Computed values

## monoclinic HfO₂ [P2₁/c, No. 14], point defect Pb_Hf, charge 0, atom: O with 3 Hf at 2.17 to 2.23 Å and 1 Pb at 2.18 Å, 2.2 Å from the defect
PBEsol ΔSCF on r²SCAN geometries results
remark: such values missed their lab check
core-level O 1s binding-energy shift (relative to the same site in the perfect crystal): -0.01 eV
core-level O 1s binding-energy shift (relative to the mean over O's sites in the perfect crystal): 0.23 eV

## Cu (100), bare, HfCl4 adsorbed on a full inhibitor layer of aniline (bound by aniline → C6H6N* + ½ H2; 3.9 per nm²), in-plane cell area 1.01 nm²
r²SCAN+rVV10 results
remark: not checked against measurements
molecular adsorption energy (negative if bound): -0.64 eV

## InGaZnO₄ in a low-density amorphous state at 5.53 g/cm³, Zn atom (bonded to 4 O at 1.99 to 2.11 Å), defect-free, melt-quenched sample 3
r²SCAN with semicore states results
remark: such values missed their lab check; a learned potential made the glass
quadrupole coupling C_Q of ⁶⁷Zn: -11.9 MHz

## bare AlN(10-10), O atom (in C5H7O2; bonded to C, and to Al of the surface; O-C 1.41 Å, O-surface Al 1.76 Å) of reacted acetylacetone (enol) (split into C5H7O2 (on Al and N) and H (on N)), coverage 1.08 per nm²
r²SCAN ΔSCF on r²SCAN+rVV10 geometries results
remark: not checked against measurements; other products may be lower
core-level O 1s binding-energy shift (relative to O bonded to C in gaseous Hacac): -1.86 eV
initial-state part of the O 1s shift (relative to O bonded to C in gaseous Hacac): -0.76 eV
final-state (screening) part of the O 1s shift (relative to O bonded to C in gaseous Hacac): -1.10 eV

## amorphous indium gallium zinc oxide with an atomic ratio of In:Ga:Zn = 10:1:1, In atom (bonded to 6 O; 3.59 Å from the defect) at interstitial H (charge -1; as H on metal; nearest metals In at 1.9 Å, In at 2.2 Å, In at 2.5 Å, In at 3.4 Å and In at 3.6 Å)
r2SCAN meta-GGA results
remark: such values missed their lab check, which had only other elements; a learned potential made the glass; usually not the lowest form at this charge; includes a lasting rearrangement of the glass; the sign means little, as η is near 1
quadrupole coupling C_Q of ¹¹⁵In: -56 MHz
field-gradient asymmetry η: 0.95

## gas-phase dissociative attachment (e + HfF₂(OH) → OH + HfF₂⁻)
PBE0-D3(BJ)//ωB97X-D3(BJ) results
remark: not checked against measurements
thermochemical threshold energy at 0 K: 4.68 eV

## (101)-oriented α-cristobalite SiO₂ with 4.9 single surface silanol groups per square nanometer, etch step (*O)3Si(SH) + HCl(g) → (*O)2SiCl(SH) + *OH (HCl breaking the Si-O back bond), A_cell = 1.63 nm²
transition-state theory on RPBE//r²SCAN+rVV10 results
remark: r2SCAN+rVV10 missed its lab check on barriers
log10 of the rate of crossing the barrier in s⁻¹ (from the gas at 1 Torr, per free site, 25 °C): -28.7
log10 of the rate of crossing the barrier in s⁻¹ (from the gas at 1 Torr, per free site, 250 °C): -15.4
log10 of the rate of crossing the barrier in s⁻¹ (from the gas at 1 Torr, per free site, 600 °C): -8.2

## PtSi [Pnma], randomly placed interstitial O atoms, 12.0 per 100 lattice sites
r²SCAN on PBEsol geometries results
remark: the perfect host distorts too; the lattice partly rebuilt itself on relaxing; a cell changed shape, which a film might not allow; not fully relaxed
density of states at the Fermi level: 0.23 states/(eV atom)

## bare Si0.5Ge0.5(100), with buckled dimers (p(2×2)), O atom (in ClMoO2; bonded to Mo) of reacted MoO2Cl2 (split into ClMoO2 (on Ge and Si) and Cl (on Si)), coverage 0.82 per nm²
r²SCAN on r²SCAN+rVV10 geometries results
remark: one random arrangement of the alloy; other products may be lower; less sure, as electrons probably drifted into a level that the hole pulls down
Bader charge of O (with the core hole, counting its charge): -0.54 e
adsorbate's gain of Bader electrons with the core hole (which overstates the charge transfer): 0.67

## elementary step Mo(C₂H₄)Cl₃* + * → MoCl₃* + C₂H₄* on Mo(110)
optB88-vdW//rev-vdW-DF2 results
remark: this method puts whole depositions too far uphill
reaction energy (each species adsorbed separately): 0.50 eV

## Ba₃Pb₅ [Cmcm, No. 63], r²SCAN geometry, b < a < c setting
HSE06 + Boltzmann transport with a constant mean free path results
remark: not checked against measurements
transverse orbital magnetoresistance Δρ/ρ (averaged over three axes, with field times mean free path at 100 T nm): 3.0 %
transverse orbital magnetoresistance Δρ/ρ (averaged over three axes, with field times mean free path at 1000 T nm): 82 %
longitudinal orbital magnetoresistance Δρ/ρ (averaged over three axes, with field times mean free path at 100 T nm): 2.0 %
longitudinal orbital magnetoresistance Δρ/ρ (averaged over three axes, with field times mean free path at 1000 T nm): 33 %

## CHCC* on Si-terminated CoSi₂(111) precovered with 16.1 Si*/nm², slab cell with a surface area of 1.12 nm²
RPBE//rev-vdW-DF2 results
remark: the same calculation in rev-vdW-DF2 missed its lab check on clean surfaces
formation energy (against CH4(g) and H2(g)): 6.55 eV
change in adsorption energy from the clean surface (positive if weaker): 0.56 eV

## atomic iodine overlayer on the Ni/Si-terminated (010) surface of NiSi (b < a < c setting), slab cell with a surface area of 1.16 nm²
harmonic free energies on r²SCAN+rVV10//rev-vdW-DF2 results
remark: not checked against measurements; rough, and ignores reactions
equilibrium coverage (300 °C, under 10 Pa of I2): 6.1 per nm²
equilibrium coverage (400 °C, under 10 Pa of I2): 6.1 per nm²

## polar o-HfO₂ with 6.25% of the cations replaced by Y and 1.56% of the O sites left vacant as compensation, (111) film, -1% biaxial strain, Hf₃₀Y₂O₆₃ SQS cell, single domain, axis 1 = long axis, axis 3 ∥ P (fluorite reference)
DFT-LDA results
remark: not checked against measurements
piezoelectric constant e33: -1.52 C/m²
piezoelectric constant e31: -0.86 C/m²
piezoelectric constant e32: -1.32 C/m²
piezoelectric constant e15: -0.07 C/m²
piezoelectric constant e24: 0.71 C/m²

## amorphous Si3N4 with 4.3 NH2 and 4.3 NH per nm², O atom (bonded to C, and to Si of the surface) of intact adsorbed butanal, coverage 0.86 per nm²
PBEsol ΔSCF on r²SCAN+rVV10 geometries results
remark: its lab check passed, but had no case like this; one small patch, and a learned potential made the glass; the surface is metastable, as it has a lower form; at best metastable, as a reacted form is lower
core-level O 1s binding energy (from the vacuum level of the adsorbate-free surface, calibrated to one measured line): 535.21 eV

## S at the Σ3 (112)[1-10] symmetric tilt grain boundary in fcc Rh, one solute atom per 0.71 nm²
GGA-PBEsol results
remark: only its sign in r2SCAN was checked against measurements
Rice-Wang change in the work of separation per solute atom (negative if embrittling) (solute at its most stable site on either fracture surface): -2.41 eV